Simulation summary

We ran r2SCAN+rVV10 on K3SnTe3 [P21/c] and found that its elastic tensor component C11 is 26.1 GPa, its elastic tensor component C12 is 10.3 GPa, its elastic tensor component C13 is 10.1 GPa, its elastic tensor component C22 is 26.6 GPa, its elastic tensor component C23 is 8.5 GPa and its elastic tensor component C33 is 32.5 GPa. We ran r2SCAN on PdCu9Au2 [P4/mmm] and found that its elastic tensor component C11 is 214 GPa, its elastic tensor component C12 is 139 GPa, its elastic tensor component C13 is 142 GPa, its elastic tensor component C33 is 212 GPa, its elastic tensor component C44 is 88.6 GPa and its elastic tensor component C66 is 83.3 GPa. When BiB3S6 [P1] is calculated with r2SCAN, the elastic tensor component C45 is -4.1 GPa, the elastic tensor component C46 is 0.5 GPa and the elastic tensor component C56 is 0.9 GPa. We ran r2SCAN on MnCu6Zn2 [C2/m] and found that its elastic tensor component C11 is 208 GPa, its elastic tensor component C12 is 123 GPa, its elastic tensor component C13 is 83.5 GPa, its elastic tensor component C22 is 167 GPa, its elastic tensor component C23 is 124 GPa and its elastic tensor component C33 is 209 GPa. We ran r2SCAN on Mg4Pt2AgAu [R-3m] and found that its elastic tensor component C11 is 177 GPa, its elastic tensor component C12 is 79.4 GPa, its elastic tensor component C13 is 61.2 GPa, its elastic tensor component C33 is 195 GPa, its elastic tensor component C44 is 29.7 GPa and its elastic tensor component C14 is -25.5 GPa. When CaSc2O4 [Fd-3m] is calculated with r2SCAN, the elastic tensor component C11 is 183 GPa, the elastic tensor component C12 is 126 GPa and the elastic tensor component C44 is 77.2 GPa. When Sc5Se8 [C2/m] is calculated with r2SCAN+rVV10, the elastic tensor component C46 is -3.4 GPa. When Hf3Zr3CoSb2 [P-62m] is calculated with r2SCAN, the elastic tensor component C11 is 227 GPa, the elastic tensor component C12 is 88.2 GPa, the elastic tensor component C13 is 81.0 GPa, the elastic tensor component C33 is 200 GPa and the elastic tensor component C44 is 93.3 GPa.